We ran GGA-PBEsol on P substituting for Al at the metastable form of the coincidence interface of RuAl(110) with O-terminated α-quartz SiO2(0001) (1.26 nm² of interface per solute atom, surface cell ratio 10:6, relative rotation 0°, residual SiO2 strain 1.1% / -1%) (remark: not checked against measurements; an idealized interface, with no sites tried inside the SiO2; the partner has distorted; the clean interface may be only metastable; the interface was relaxed in a higher electronic state) and found that its energy of the solute at its most stable segregation site minus that on a substitutional site in bulk RuAl is -0.43 eV.
We ran r²SCAN on the Σ5 (310)[001] symmetric tilt coincidence-site-lattice boundary in CsCl-type RuAl with Cu occupying the Ru site (solute at the Ru site with the most free volume, 1 atom per 0.84 nm²) (remark: not checked against measurements) and found that its segregation energy from substitutional solution in the RuAl bulk (negative when the solute is bound) is 0.04 eV.
We ran r²SCAN on Cl replacing Ru at the coincidence heterointerface of RuAl(110) and the Si-terminated (111) face of 3C-SiC (substituting on the most compressed Ru site, one solute atom per 1.64 nm², matched at 13:20 surface cells, rotated by 16.1°, SiC strained by 0.8% and -1.3%) (remark: not checked against measurements; an idealized interface, with no sites tried inside the SiC; the host has moments that may be an artifact) and found that its segregation energy from substitutional solution in the RuAl bulk (negative when the solute is bound) is 0.15 eV.
When Mn substituting for Ru at the coincidence interface of RuAl(110) with N-terminated TiN(111) (substitutional solute on the Ru sublattice at 0.9 Å from the interfacial plane, 1.64 nm² per solute, 13:21 supercell matching, rotation 11.3°, in-plane strain in TiN of 1.7% and -1.2%) is calculated with r²SCAN (remark: not checked against measurements; an idealized interface, with no sites tried inside the TiN), the segregation energy from substitutional solution in the RuAl bulk (negative when the solute is bound) is -0.66 eV.